DFT results

According to r2SCAN, CaNi2GeSi (I4mm) has a field gradient Vzz (Ca) of -0.67 ×10²¹ V/m², a field gradient's asymmetry (Ca) of 0.00, a quadrupole coupling size (Ca) of 0.665 MHz, a highest NQR line (Ca) of 0.143 MHz, a field gradient Vzz (Ni) of 0.19 ×10²¹ V/m² and a field gradient's asymmetry (Ni) of 0.60.
At the r2SCAN level, Zr$_2$ScYN$_4$ (Imma) shows a nearest neighbours (Zr–N) of 2.26 Å, a nearest neighbours (Sc–N) of 2.32 Å and a nearest neighbours (Y–N) of 2.37 Å.
At the r2SCAN level, HfScCS (P$\bar{3}$m1) shows a mean Bader charge (Sc) of 1.73 e, a mean Bader charge (Hf) of 1.92 e, a mean Bader charge (C) of -2.24 e and a mean Bader charge (S) of -1.40 e.
According to r²SCAN+rVV10, Bi$_2$PdCs$_2$ (Cmcm) has an electron density of states mass of 1.1 m_e, an effective density of conduction states at 300 K of 2.8e+19 per cm³, a distance to the next conduction band of 0.09 eV, a hole mass of 1.6 m_e, a hole density of states mass of 4.7 m_e and an effective density of valence states at 300 K of 2.6e+20 per cm³.